Relaxed structures from a DFT study of interstitial N at the Si core of the basal 30° Shockley partial in SiC (P63mc)

They can include metastable forms and reference structures, such as a clean host or a free molecule. Learned potentials proposed many of the starting structures, and made any amorphous part.

The defect in the perfect supercell (C448NSi448, charge +2, net moment 1 μB), relaxed in r2SCAN:
897
Lattice="18.6574 -20.1532 -1.5388 18.6574 20.1532 1.5388 0 0 12.3107" pbc="T T T"
Si 17.728 -17.586 0
C 17.757 -15.717 0
Si 15.975 -15.096 0
Si 21.321 -15.108 0
C 15.986 -13.217 0
C 21.321 -13.227 0
Si 14.207 -12.587 0
Si 19.545 -12.587 0
Si 24.878 -12.594 0
C 14.214 -10.697 0
C 19.545 -10.699 0
C 24.876 -10.702 0
Si 10.661 -10.078 0
Si 15.99 -10.071 0
Si 21.323 -10.074 0
Si 26.654 -10.077 0
C 10.664 -8.19 0
C 15.993 -8.186 0
C 21.323 -8.189 0
C 26.653 -8.19 0
Si 7.118 -7.57 -0.002
Si 12.441 -7.557 0
Si 17.77 -7.554 0
Si 23.1 -7.557 0
Si 28.429 -7.559 0
C 7.124 -5.674 -0.002
C 12.444 -5.663 0
C 17.771 -5.662 0
C 23.1 -5.664 0
C 28.429 -5.664 0
Si 5.355 -5.064 -0.003
Si 10.67 -5.042 -0.001
Si 15.995 -5.038 0
Si 21.323 -5.039 0
Si 26.65 -5.041 0
Si 31.978 -5.042 0
C 5.362 -3.17 -0.004
C 10.67 -3.153 -0.001
C 15.995 -3.15 0
C 21.322 -3.151 0
C 26.65 -3.152 0
C 31.98 -3.15 0
Si 3.6 -2.567 -0.013
Si 8.899 -2.525 -0.002
Si 14.22 -2.519 0
Si 19.546 -2.519 0
Si 24.872 -2.52 0
Si 30.196 -2.52 0
C 3.614 -0.655 -0.035
C 8.894 -0.628 -0.002
C 14.217 -0.625 0
C 19.545 -0.625 0
C 24.871 -0.626 0
C 30.192 -0.625 -0.001
C 35.454 -0.619 -0.026
Si 10.674 -0.001 -0.001
Si 15.995 -0.001 0
Si 21.32 -0.002 0
Si 26.644 -0.002 0
C 15.096 -15.731 1.54
C 20.428 -15.743 1.536
Si 18.651 -15.099 1.541
C 13.322 -13.223 1.539
C 18.655 -13.221 1.54
C 23.987 -13.228 1.538
Si 16.876 -12.585 1.539
Si 22.212 -12.592 1.539
C 11.549 -10.7 1.539
C 16.88 -10.697 1.539
C 22.211 -10.702 1.539
Si 13.325 -10.073 1.539
Si 18.657 -10.072 1.539
Si 23.988 -10.076 1.539
C 8.001 -8.195 1.539
C 13.328 -8.187 1.539
C 18.658 -8.187 1.539
C 23.988 -8.19 1.539
C 29.318 -8.189 1.539
Si 9.779 -7.562 1.539
Si 15.105 -7.555 1.539
Si 20.435 -7.555 1.539
Si 25.764 -7.558 1.539
C 9.782 -5.667 1.539
C 15.107 -5.662 1.539
C 20.435 -5.663 1.539
C 25.764 -5.664 1.539
C 31.094 -5.663 1.539
Si 8.011 -5.05 1.539
Si 13.332 -5.039 1.539
Si 18.659 -5.038 1.539
Si 23.986 -5.04 1.539
Si 29.314 -5.041 1.539
C 8.012 -3.158 1.539
C 13.332 -3.151 1.539
C 18.658 -3.15 1.539
C 23.986 -3.152 1.539
C 29.315 -3.151 1.539
Si 6.246 -2.535 1.539
Si 11.559 -2.521 1.539
Si 16.883 -2.519 1.539
Si 22.209 -2.52 1.539
Si 27.534 -2.52 1.539
Si 32.856 -2.519 1.539
C 1.348 -0.941 1.538
C 6.24 -0.634 1.539
C 11.555 -0.626 1.539
C 16.881 -0.625 1.539
C 22.208 -0.626 1.539
C 27.533 -0.626 1.539
C 32.842 -0.622 1.539
N 0.293 -0.241 1.54
Si 2.954 0.033 1.538
Si 8.022 -0.002 1.539
Si 13.333 -0.001 1.539
Si 18.657 -0.001 1.539
Si 23.983 -0.002 1.539
Si 29.302 0 1.539
Si 34.587 0.018 1.539
C 2.659 1.867 1.539
C 8.001 1.885 1.539
C 13.328 1.888 1.539
C 18.656 1.887 1.539
C 23.984 1.886 1.539
C 29.31 1.888 1.539
C 34.63 1.899 1.539
Si 4.464 2.533 1.539
Si 9.783 2.52 1.539
Si 15.106 2.519 1.539
Si 20.432 2.517 1.539
Si 25.758 2.518 1.539
Si 31.08 2.525 1.539
C 4.439 4.413 1.539
C 9.774 4.413 1.539
C 15.103 4.414 1.539
C 20.433 4.412 1.539
C 25.762 4.412 1.539
C 31.09 4.416 1.539
Si 8 5.04 1.539
Si 13.328 5.037 1.539
Si 18.656 5.034 1.539
Si 23.984 5.034 1.539
Si 29.31 5.04 1.539
C 7.996 6.925 1.539
C 13.326 6.926 1.539
C 18.656 6.925 1.539
C 23.987 6.923 1.538
C 29.316 6.927 1.539
Si 11.55 7.557 1.539
Si 16.88 7.553 1.539
Si 22.21 7.55 1.538
Si 27.538 7.555 1.539
C 22.213 9.446 1.538
C 27.542 9.449 1.538
C 11.55 9.452 1.539
C 16.88 9.45 1.539
Si 13.326 10.074 1.539
Si 18.657 10.065 1.538
Si 23.992 10.062 1.536
C 13.326 11.965 1.539
C 18.658 11.959 1.538
C 23.997 11.951 1.534
Si 15.101 12.591 1.539
Si 20.439 12.572 1.536
C 15.104 14.492 1.539
C 20.443 14.472 1.538
Si 18.659 15.072 1.533
C 18.666 16.994 1.541
Si 16.868 17.627 1.539
C 18.621 -18.197 1.563
Si 20.432 -17.627 1.551
Si 17.733 -17.581 3.116
C 17.756 -15.711 3.086
Si 15.974 -15.095 3.081
Si 21.323 -15.11 3.078
C 15.986 -13.216 3.078
C 21.32 -13.227 3.077
Si 14.207 -12.587 3.078
Si 19.545 -12.587 3.078
Si 24.878 -12.594 3.078
C 14.213 -10.697 3.078
C 19.546 -10.698 3.078
C 24.876 -10.702 3.077
Si 10.661 -10.078 3.078
Si 15.99 -10.071 3.078
Si 21.323 -10.074 3.078
Si 26.653 -10.077 3.078
C 10.664 -8.19 3.078
C 15.993 -8.186 3.078
C 21.323 -8.188 3.078
C 26.653 -8.19 3.078
Si 7.118 -7.57 3.079
Si 12.442 -7.557 3.078
Si 17.77 -7.554 3.078
Si 23.1 -7.557 3.078
Si 28.429 -7.559 3.078
C 7.124 -5.674 3.08
C 12.444 -5.663 3.078
C 17.771 -5.662 3.078
C 23.1 -5.664 3.078
C 28.429 -5.664 3.078
Si 5.355 -5.064 3.081
Si 10.67 -5.042 3.079
Si 15.995 -5.038 3.078
Si 21.323 -5.039 3.078
Si 26.65 -5.04 3.078
Si 31.978 -5.042 3.078
C 5.362 -3.17 3.081
C 10.67 -3.153 3.079
C 15.995 -3.15 3.078
C 21.322 -3.151 3.078
C 26.65 -3.152 3.078
C 31.98 -3.15 3.078
Si 3.6 -2.568 3.09
Si 8.899 -2.525 3.08
Si 14.22 -2.519 3.078
Si 19.546 -2.519 3.078
Si 24.872 -2.52 3.078
Si 30.196 -2.52 3.078
C 3.613 -0.655 3.112
C 8.894 -0.628 3.08
C 14.217 -0.625 3.078
C 19.545 -0.625 3.078
C 24.871 -0.626 3.078
C 30.192 -0.625 3.079
C 35.453 -0.619 3.104
Si 5.397 -0.002 3.094
Si 10.674 -0.001 3.079
Si 15.995 -0.001 3.078
Si 21.32 -0.002 3.078
Si 26.644 -0.002 3.078
Si 31.954 0.004 3.082
C 5.336 1.882 3.079
C 10.665 1.887 3.078
C 15.992 1.888 3.078
C 21.32 1.887 3.078
C 26.647 1.887 3.078
C 31.971 1.891 3.079
Si 7.122 2.522 3.079
Si 12.444 2.519 3.078
Si 17.769 2.518 3.078
Si 23.095 2.517 3.078
Si 28.419 2.52 3.078
Si 33.736 2.535 3.084
C 7.108 4.413 3.078
C 12.439 4.414 3.078
C 17.768 4.413 3.078
C 23.097 4.412 3.078
C 28.426 4.414 3.078
Si 5.334 5.042 3.08
Si 10.664 5.038 3.078
Si 15.992 5.036 3.078
Si 21.32 5.033 3.078
Si 26.647 5.036 3.078
Si 31.971 5.046 3.078
C 10.661 6.926 3.078
C 15.991 6.925 3.078
C 21.322 6.923 3.078
C 26.652 6.924 3.078
Si 8.886 7.558 3.078
Si 14.215 7.555 3.078
Si 19.545 7.551 3.078
Si 24.875 7.551 3.078
Si 30.201 7.56 3.078
C 19.546 9.448 3.078
C 24.878 9.446 3.078
C 8.884 9.451 3.078
C 14.214 9.451 3.078
Si 10.661 10.075 3.078
Si 15.99 10.07 3.078
Si 21.325 10.062 3.078
Si 26.655 10.069 3.078
C 15.991 11.963 3.078
C 21.33 11.955 3.078
Si 12.436 12.593 3.078
Si 17.767 12.579 3.078
Si 23.12 12.561 3.078
C 23.139 14.448 3.078
C 17.769 14.483 3.078
Si 21.374 15.024 3.078
Si 15.987 15.108 3.078
C 21.419 16.895 3.078
C 15.99 17.011 3.078
Si 19.647 17.348 3.078
Si 37.107 0.141 3.257
C 18.648 -18.256 4.619
Si 20.431 -17.625 4.62
C 15.094 -15.73 4.619
C 20.429 -15.737 4.616
Si 18.655 -15.096 4.623
C 13.322 -13.222 4.617
C 18.656 -13.217 4.618
C 23.987 -13.228 4.616
Si 16.877 -12.585 4.617
Si 22.212 -12.593 4.616
C 11.549 -10.7 4.617
C 16.88 -10.696 4.617
C 22.211 -10.702 4.616
Si 13.325 -10.073 4.617
Si 18.657 -10.071 4.617
Si 23.988 -10.076 4.616
C 8.001 -8.193 4.619
C 13.328 -8.187 4.617
C 18.658 -8.186 4.616
C 23.988 -8.19 4.616
C 29.318 -8.189 4.617
Si 9.779 -7.561 4.618
Si 15.105 -7.555 4.617
Si 20.435 -7.555 4.616
Si 25.764 -7.558 4.617
C 9.781 -5.666 4.618
C 15.107 -5.662 4.617
C 20.435 -5.663 4.616
C 25.764 -5.664 4.616
C 31.095 -5.663 4.617
Si 8.009 -5.047 4.619
Si 13.332 -5.039 4.617
Si 18.659 -5.038 4.616
Si 23.986 -5.04 4.616
Si 29.314 -5.041 4.617
C 8.01 -3.156 4.619
C 13.332 -3.151 4.617
C 18.659 -3.15 4.616
C 23.986 -3.152 4.616
C 29.315 -3.151 4.617
Si 6.242 -2.532 4.623
Si 11.559 -2.521 4.618
Si 16.883 -2.519 4.617
Si 22.209 -2.52 4.616
Si 27.534 -2.521 4.617
Si 32.86 -2.523 4.618
C 0.87 -0.611 4.577
C 6.239 -0.634 4.63
C 11.555 -0.626 4.618
C 16.881 -0.625 4.617
C 22.208 -0.626 4.616
C 27.533 -0.626 4.617
C 32.838 -0.625 4.626
Si 2.67 0.008 4.617
Si 8.019 -0.001 4.622
Si 13.333 -0.001 4.617
Si 18.658 -0.001 4.617
Si 23.982 -0.002 4.616
Si 29.302 0 4.618
C 2.663 1.886 4.615
C 8 1.886 4.618
C 13.328 1.888 4.617
C 18.656 1.887 4.617
C 23.984 1.886 4.616
C 29.309 1.888 4.617
C 34.63 1.899 4.626
Si 4.449 2.523 4.619
Si 9.781 2.52 4.617
Si 15.106 2.519 4.617
Si 20.432 2.517 4.617
Si 25.758 2.518 4.616
Si 31.078 2.525 4.619
C 4.44 4.411 4.616
C 9.773 4.413 4.617
C 15.103 4.414 4.617
C 20.433 4.412 4.616
C 25.761 4.412 4.617
C 31.089 4.417 4.617
Si 8 5.039 4.618
Si 13.328 5.037 4.617
Si 18.656 5.034 4.617
Si 23.984 5.034 4.617
Si 29.309 5.04 4.617
C 7.995 6.925 4.617
C 13.326 6.926 4.617
C 18.656 6.925 4.617
C 23.987 6.923 4.617
C 29.316 6.927 4.617
Si 11.55 7.557 4.617
Si 16.88 7.553 4.617
Si 22.21 7.55 4.617
Si 27.538 7.555 4.617
C 22.213 9.446 4.618
C 27.542 9.45 4.617
C 11.55 9.452 4.617
C 16.88 9.45 4.617
Si 13.326 10.074 4.617
Si 18.657 10.065 4.617
Si 23.992 10.062 4.619
C 13.326 11.965 4.617
C 18.658 11.959 4.617
C 23.997 11.951 4.622
Si 15.101 12.591 4.617
Si 20.439 12.572 4.62
C 15.104 14.492 4.616
C 20.443 14.472 4.617
Si 18.659 15.072 4.622
C 18.666 16.994 4.615
Si 16.868 17.627 4.617
Si 34.584 0.012 4.656
Si 17.754 -17.619 6.155
C 17.762 -15.731 6.155
Si 15.982 -15.102 6.155
Si 21.324 -15.109 6.155
C 15.989 -13.22 6.155
C 21.321 -13.226 6.155
Si 14.209 -12.589 6.155
Si 19.546 -12.584 6.155
Si 24.878 -12.595 6.155
C 14.214 -10.698 6.155
C 19.546 -10.696 6.155
C 24.876 -10.703 6.155
Si 10.661 -10.078 6.156
Si 15.991 -10.071 6.155
Si 21.324 -10.073 6.155
Si 26.653 -10.078 6.155
C 10.664 -8.19 6.156
C 15.993 -8.186 6.155
C 21.323 -8.188 6.155
C 26.653 -8.19 6.155
Si 7.113 -7.564 6.156
Si 12.441 -7.557 6.156
Si 17.77 -7.554 6.155
Si 23.1 -7.557 6.155
Si 28.428 -7.559 6.155
C 7.112 -5.666 6.155
C 12.443 -5.663 6.156
C 17.771 -5.662 6.155
C 23.1 -5.664 6.155
C 28.429 -5.664 6.155
Si 5.339 -5.048 6.156
Si 10.669 -5.041 6.157
Si 15.995 -5.037 6.155
Si 21.323 -5.038 6.155
Si 26.65 -5.041 6.155
Si 31.979 -5.043 6.156
C 5.335 -3.154 6.155
C 10.669 -3.152 6.157
C 21.322 -3.151 6.155
C 26.65 -3.152 6.155
C 31.981 -3.151 6.156
C 15.995 -3.15 6.155
Si 3.562 -2.525 6.158
Si 8.897 -2.523 6.158
Si 14.221 -2.519 6.156
Si 19.546 -2.519 6.155
Si 24.872 -2.521 6.155
Si 30.197 -2.521 6.156
C 3.546 -0.627 6.151
C 8.892 -0.628 6.159
C 14.218 -0.625 6.155
C 19.545 -0.625 6.155
C 24.87 -0.626 6.155
C 30.191 -0.625 6.158
C 35.526 -0.62 6.158
Si 5.336 -0.001 6.157
Si 10.672 -0.001 6.157
Si 15.995 -0.001 6.155
Si 21.32 -0.002 6.155
Si 26.642 -0.002 6.155
Si 31.954 0.004 6.164
Si 37.296 0.012 6.169
C 5.33 1.885 6.155
C 10.664 1.887 6.156
C 15.992 1.888 6.155
C 21.32 1.887 6.155
C 26.646 1.887 6.155
C 31.969 1.892 6.158
Si 7.113 2.52 6.156
Si 12.443 2.519 6.156
Si 17.769 2.518 6.155
Si 23.095 2.517 6.155
Si 28.418 2.521 6.155
Si 33.735 2.534 6.163
C 7.106 4.412 6.155
C 12.438 4.414 6.156
C 17.768 4.413 6.155
C 23.097 4.412 6.155
C 28.425 4.414 6.155
Si 5.333 5.04 6.156
Si 10.664 5.038 6.156
Si 15.992 5.036 6.156
Si 21.32 5.034 6.155
Si 26.647 5.036 6.155
Si 31.971 5.047 6.157
C 10.661 6.926 6.155
C 15.991 6.926 6.156
C 21.321 6.924 6.156
C 26.651 6.924 6.156
Si 8.886 7.558 6.156
Si 14.215 7.556 6.155
Si 19.545 7.552 6.156
Si 24.875 7.551 6.157
Si 30.201 7.56 6.156
C 19.546 9.449 6.156
C 24.878 9.446 6.158
C 8.884 9.451 6.155
C 14.215 9.452 6.155
Si 10.661 10.075 6.155
Si 15.991 10.071 6.155
Si 21.325 10.065 6.157
Si 26.655 10.07 6.157
C 15.992 11.965 6.155
C 21.326 11.957 6.158
Si 12.436 12.593 6.156
Si 17.768 12.584 6.158
Si 23.105 12.583 6.156
C 17.769 14.488 6.159
C 23.105 14.484 6.154
Si 15.987 15.108 6.157
Si 21.33 15.098 6.158
C 15.993 17.003 6.155
C 21.326 17.002 6.153
Si 19.55 17.628 6.153
C 18.648 -18.256 7.692
Si 20.431 -17.624 7.69
C 15.094 -15.73 7.692
C 20.429 -15.737 7.695
Si 18.655 -15.096 7.688
C 13.322 -13.222 7.694
C 18.656 -13.217 7.692
C 23.987 -13.228 7.694
Si 16.877 -12.585 7.693
Si 22.212 -12.593 7.694
C 11.55 -10.7 7.694
C 16.88 -10.696 7.694
C 22.211 -10.702 7.694
Si 13.325 -10.073 7.694
Si 18.657 -10.071 7.694
Si 23.988 -10.076 7.694
C 7.999 -8.191 7.694
C 13.329 -8.187 7.694
C 18.658 -8.186 7.694
C 23.988 -8.19 7.694
C 29.318 -8.19 7.694
Si 9.777 -7.56 7.694
Si 15.105 -7.555 7.694
Si 20.435 -7.555 7.694
Si 25.764 -7.558 7.694
C 9.777 -5.664 7.694
C 15.107 -5.662 7.694
C 20.435 -5.663 7.694
C 25.764 -5.664 7.694
C 31.094 -5.664 7.694
Si 8.003 -5.044 7.694
Si 13.332 -5.039 7.694
Si 18.659 -5.038 7.694
Si 23.986 -5.04 7.694
Si 29.314 -5.042 7.694
C 8.001 -3.153 7.694
C 13.332 -3.151 7.694
C 18.659 -3.15 7.694
C 23.986 -3.152 7.694
C 29.315 -3.152 7.694
Si 6.228 -2.525 7.694
Si 11.559 -2.521 7.694
Si 16.883 -2.519 7.694
Si 22.209 -2.52 7.694
Si 27.534 -2.521 7.694
Si 32.864 -2.52 7.694
C 0.886 -0.622 7.694
C 6.217 -0.628 7.694
C 11.556 -0.626 7.694
C 16.881 -0.625 7.694
C 22.208 -0.626 7.694
C 27.53 -0.626 7.694
C 32.861 -0.622 7.694
Si 2.667 0.004 7.694
Si 8.003 -0.002 7.694
Si 13.334 -0.001 7.694
Si 18.658 -0.001 7.694
Si 23.982 -0.002 7.694
Si 29.299 0 7.694
Si 34.629 0.008 7.694
C 2.661 1.889 7.694
C 7.996 1.885 7.694
C 13.329 1.888 7.694
C 18.656 1.887 7.694
C 23.983 1.886 7.694
C 29.307 1.888 7.694
C 34.638 1.895 7.694
Si 4.444 2.522 7.694
Si 9.778 2.519 7.694
Si 15.106 2.519 7.694
Si 20.432 2.517 7.694
Si 25.757 2.518 7.694
Si 31.076 2.526 7.694
C 4.44 4.412 7.694
C 9.773 4.413 7.694
C 15.103 4.414 7.694
C 20.432 4.412 7.694
C 25.761 4.412 7.694
C 31.087 4.418 7.694
Si 7.999 5.038 7.694
Si 13.328 5.037 7.694
Si 18.656 5.035 7.694
Si 23.984 5.034 7.694
Si 29.308 5.041 7.694
C 7.995 6.925 7.694
C 13.326 6.926 7.694
C 18.656 6.925 7.694
C 23.986 6.923 7.695
C 29.315 6.927 7.694
Si 11.55 7.557 7.694
Si 16.88 7.554 7.694
Si 22.21 7.551 7.695
Si 27.538 7.556 7.695
C 22.212 9.448 7.695
C 11.55 9.452 7.694
C 16.88 9.452 7.694
C 27.542 9.45 7.695
Si 13.326 10.074 7.694
Si 18.657 10.069 7.695
Si 23.99 10.069 7.695
C 13.326 11.965 7.694
C 18.659 11.964 7.695
C 23.991 11.961 7.695
Si 15.101 12.592 7.695
Si 20.437 12.587 7.695
C 15.103 14.491 7.695
C 20.436 14.489 7.694
Si 18.661 15.11 7.696
C 18.659 17.01 7.69
Si 16.875 17.632 7.696
Si 17.733 -17.58 9.195
C 17.756 -15.711 9.224
Si 15.974 -15.095 9.23
Si 21.323 -15.11 9.232
C 15.986 -13.216 9.232
C 21.321 -13.227 9.234
Si 14.207 -12.587 9.233
Si 19.545 -12.587 9.232
Si 24.878 -12.594 9.233
C 14.214 -10.697 9.233
C 19.546 -10.698 9.233
C 24.876 -10.702 9.233
Si 10.661 -10.078 9.233
Si 15.991 -10.071 9.233
Si 21.323 -10.074 9.233
Si 26.653 -10.077 9.233
C 10.664 -8.19 9.232
C 15.993 -8.186 9.233
C 21.323 -8.188 9.233
C 26.653 -8.19 9.233
Si 7.113 -7.564 9.233
Si 12.441 -7.557 9.233
Si 17.77 -7.554 9.233
Si 23.1 -7.557 9.233
Si 28.429 -7.559 9.233
C 7.112 -5.666 9.233
C 12.443 -5.663 9.232
C 17.771 -5.662 9.233
C 23.1 -5.664 9.233
C 28.429 -5.664 9.233
Si 5.339 -5.048 9.232
Si 10.669 -5.041 9.232
Si 15.995 -5.038 9.233
Si 21.323 -5.038 9.233
Si 26.65 -5.041 9.233
Si 31.979 -5.043 9.232
C 5.335 -3.154 9.233
C 10.669 -3.152 9.232
C 15.995 -3.15 9.233
C 21.322 -3.151 9.233
C 26.65 -3.152 9.233
C 31.981 -3.151 9.232
Si 3.562 -2.525 9.23
Si 8.897 -2.523 9.23
Si 14.221 -2.519 9.233
Si 19.546 -2.519 9.233
Si 24.872 -2.521 9.233
Si 30.197 -2.521 9.232
C 3.546 -0.627 9.237
C 8.893 -0.628 9.229
C 14.218 -0.625 9.233
C 19.545 -0.625 9.233
C 24.87 -0.626 9.233
C 30.191 -0.625 9.23
C 35.526 -0.62 9.231
Si 5.336 -0.002 9.231
Si 10.672 -0.001 9.231
Si 15.995 -0.001 9.233
Si 21.32 -0.002 9.233
Si 26.642 -0.002 9.233
Si 31.954 0.004 9.224
Si 37.296 0.012 9.22
C 5.33 1.885 9.233
C 10.664 1.887 9.232
C 15.992 1.888 9.233
C 21.32 1.887 9.233
C 26.646 1.887 9.233
C 31.969 1.891 9.23
Si 7.113 2.52 9.232
Si 12.443 2.519 9.233
Si 17.769 2.518 9.233
Si 23.095 2.517 9.233
Si 28.418 2.521 9.233
Si 33.735 2.534 9.225
C 7.106 4.412 9.233
C 12.438 4.414 9.233
C 17.768 4.413 9.233
C 23.097 4.412 9.233
C 28.425 4.414 9.233
Si 5.333 5.04 9.232
Si 10.664 5.038 9.233
Si 15.992 5.036 9.233
Si 21.32 5.034 9.233
Si 26.647 5.037 9.233
Si 31.971 5.046 9.232
C 10.661 6.926 9.233
C 15.991 6.926 9.233
C 21.321 6.924 9.233
C 26.651 6.925 9.233
Si 8.886 7.558 9.233
Si 14.215 7.556 9.233
Si 19.545 7.553 9.233
Si 24.874 7.553 9.233
Si 30.201 7.56 9.233
C 24.877 9.449 9.233
C 8.884 9.451 9.233
C 14.215 9.452 9.233
C 19.546 9.451 9.233
Si 10.661 10.075 9.233
Si 15.992 10.073 9.233
Si 21.324 10.069 9.233
Si 26.654 10.072 9.233
C 15.993 11.966 9.233
C 21.325 11.962 9.233
Si 12.436 12.593 9.233
Si 17.769 12.592 9.233
Si 23.104 12.588 9.233
C 17.771 14.494 9.233
C 23.103 14.487 9.233
Si 15.989 15.111 9.233
Si 21.329 15.107 9.233
C 15.99 17.005 9.233
C 21.324 17.002 9.233
Si 19.549 17.63 9.233
C 18.621 -18.196 10.748
Si 34.584 0.012 10.733
Si 20.432 -17.627 10.759
C 15.096 -15.731 10.771
C 20.428 -15.742 10.774
Si 18.651 -15.099 10.769
C 13.322 -13.223 10.772
C 18.655 -13.22 10.771
C 23.987 -13.228 10.772
Si 16.876 -12.585 10.771
Si 22.212 -12.592 10.772
C 11.549 -10.7 10.772
C 16.88 -10.697 10.772
C 22.211 -10.702 10.772
Si 13.325 -10.073 10.772
Si 18.657 -10.072 10.772
Si 23.988 -10.076 10.772
C 8.001 -8.194 10.77
C 13.328 -8.187 10.772
C 18.658 -8.187 10.772
C 23.988 -8.19 10.772
C 29.318 -8.189 10.772
Si 9.779 -7.561 10.771
Si 15.105 -7.555 10.772
Si 20.435 -7.555 10.772
Si 25.764 -7.558 10.772
C 9.781 -5.666 10.771
C 15.107 -5.662 10.772
C 20.435 -5.663 10.772
C 25.764 -5.664 10.772
C 31.095 -5.663 10.772
Si 8.009 -5.047 10.769
Si 13.332 -5.039 10.771
Si 18.659 -5.038 10.772
Si 23.986 -5.04 10.772
Si 29.314 -5.041 10.772
C 8.01 -3.156 10.769
C 13.332 -3.151 10.771
C 18.659 -3.15 10.772
C 23.986 -3.152 10.772
C 29.315 -3.151 10.771
Si 6.242 -2.532 10.765
Si 11.559 -2.521 10.771
Si 16.883 -2.519 10.772
Si 22.209 -2.52 10.772
Si 27.534 -2.521 10.772
Si 32.86 -2.523 10.77
C 0.87 -0.611 10.812
C 6.24 -0.634 10.758
C 11.555 -0.626 10.771
C 16.881 -0.625 10.772
C 22.208 -0.626 10.772
C 27.533 -0.626 10.771
C 32.838 -0.625 10.763
Si 2.67 0.009 10.771
Si 8.019 -0.001 10.766
Si 13.333 -0.001 10.771
Si 18.658 -0.001 10.772
Si 23.982 -0.002 10.772
Si 29.302 0 10.77
C 2.663 1.886 10.773
C 8 1.886 10.771
C 13.328 1.888 10.772
C 18.656 1.887 10.772
C 23.984 1.886 10.772
C 29.309 1.888 10.771
C 34.63 1.899 10.763
Si 4.449 2.523 10.769
Si 9.781 2.52 10.771
Si 15.106 2.519 10.772
Si 20.432 2.517 10.772
Si 25.757 2.518 10.772
Si 31.078 2.525 10.77
C 4.44 4.412 10.773
C 9.773 4.413 10.772
C 15.103 4.414 10.772
C 20.432 4.412 10.772
C 25.761 4.412 10.772
C 31.089 4.417 10.771
Si 8 5.039 10.771
Si 13.328 5.037 10.772
Si 18.656 5.035 10.772
Si 23.984 5.034 10.772
Si 29.309 5.04 10.772
C 7.995 6.925 10.772
C 13.326 6.926 10.772
C 18.656 6.925 10.772
C 23.986 6.923 10.771
C 29.316 6.927 10.772
Si 11.55 7.557 10.772
Si 16.88 7.554 10.772
Si 22.21 7.551 10.771
Si 27.538 7.556 10.771
C 22.212 9.448 10.771
C 27.543 9.45 10.771
C 11.55 9.452 10.772
C 16.88 9.452 10.772
Si 13.326 10.074 10.772
Si 18.657 10.069 10.771
Si 23.99 10.069 10.771
C 13.326 11.965 10.772
C 18.659 11.964 10.771
C 23.991 11.961 10.771
Si 15.101 12.592 10.771
Si 20.437 12.587 10.771
C 15.103 14.491 10.772
C 20.437 14.489 10.772
Si 18.661 15.11 10.77
C 18.659 17.01 10.777
Si 16.875 17.632 10.771
Si 37.108 0.141 12.132
Si 5.398 -0.002 12.294
Si 31.954 0.004 12.307
C 5.336 1.882 12.31
C 10.665 1.887 12.31
C 15.992 1.888 12.311
C 21.32 1.887 12.311
C 26.647 1.887 12.311
C 31.971 1.891 12.309
Si 7.122 2.522 12.31
Si 12.444 2.519 12.31
Si 17.769 2.518 12.311
Si 23.095 2.517 12.311
Si 28.419 2.52 12.311
Si 33.736 2.535 12.305
C 7.108 4.413 12.311
C 12.439 4.414 12.311
C 17.768 4.413 12.311
C 23.097 4.412 12.311
C 28.426 4.414 12.311
Si 5.334 5.042 12.308
Si 10.664 5.038 12.31
Si 15.992 5.036 12.311
Si 21.32 5.034 12.31
Si 26.647 5.036 12.311
Si 31.971 5.046 12.31
C 10.661 6.926 12.311
C 15.991 6.926 12.31
C 21.321 6.924 12.31
C 26.652 6.924 12.31
Si 8.886 7.558 12.31
Si 14.215 7.556 12.311
Si 19.545 7.552 12.31
Si 24.875 7.551 12.309
Si 30.201 7.56 12.311
C 19.546 9.449 12.31
C 24.878 9.446 12.308
C 8.884 9.451 12.311
C 14.215 9.452 12.311
Si 10.661 10.075 12.311
Si 15.991 10.071 12.311
Si 21.325 10.065 12.309
Si 26.655 10.07 12.309
C 15.992 11.965 12.311
C 21.326 11.957 12.308
Si 12.436 12.593 12.311
Si 17.768 12.584 12.309
Si 23.105 12.583 12.31
C 17.769 14.488 12.307
C 23.105 14.484 12.312
Si 15.987 15.108 12.309
Si 21.33 15.098 12.308
C 15.994 17.003 12.312
C 21.326 17.002 12.312
Si 19.55 17.628 12.313
